Computed values

1. a-InGaZnO (In:Ga:Zn = 2:1:1), O atom (of a hydroxyl; neighbours Zn at 1.98 Å (which has 5 O), In at 2.06 Å (5 O); H at 0.985 Å; 0.98 Å from the defect) at interstitial H (charge +1; as a hydroxyl; nearest metals Zn at 2.5 Å, In at 2.5 Å, In at 2.6 Å, Ga at 2.7 Å and In at 3.1 Å): HSE06 on r2SCAN geometries (remark: such values missed their lab check; a learned potential made the glass; the sign means little, as η is near 1) electric quadrupole coupling constant C_Q of the O-17 nucleus 5.62 MHz, EFG asymmetry parameter η 0.80
2. a-InGaZnO4 (cooling rate 3 K/ps), O atom (bonded to 2 In and 2 Ga; 3.59 Å from the defect) at interstitial H (charge -1; as H on metal; nearest metals Ga at 1.7 Å, Zn at 1.9 Å, Ga at 2.4 Å, Ga at 2.6 Å and Ga at 3.2 Å): r²SCAN (remark: such values missed their lab check; a learned potential made the glass; usually not the lowest form at this charge) electric quadrupole coupling constant C_Q of the O-17 nucleus -3.67 MHz, EFG asymmetry parameter η 0.39
3. a-InGaZnO (In:Ga:Zn = 4:2:3), O atom (bonded to 1 In, 1 Ga and 1 Zn; 3.55 Å from the defect) at interstitial H (charge -1; as H on metal; nearest metals In at 1.7 Å, In at 2.4 Å, In at 3.1 Å, Zn at 3.3 Å and Zn at 3.6 Å): HSE06 on r2SCAN geometries (remark: such values missed their lab check; a learned potential made the glass; usually not the lowest form at this charge) electric quadrupole coupling constant C_Q of the O-17 nucleus 4.98 MHz
4. a-InGaZnO (In:Ga:Zn = 2:3:1), O atom (bonded to 1 In, 1 Ga and 2 Zn; to 1 In, 1 Ga and 1 Zn without the defect; 3.67 Å from the defect) at an O vacancy holding two H (charge 0; as two H on metals; the missing O was bonded to 2 In, 1 Ga and 1 Zn; nearest metals In at 1.8 Å, Ga at 2.1 Å, Zn at 2.4 Å, In at 2.4 Å and In at 3.4 Å): HSE06 on r2SCAN geometries (remark: such values missed their lab check; a learned potential made the glass) electric quadrupole coupling constant C_Q of the O-17 nucleus -4.69 MHz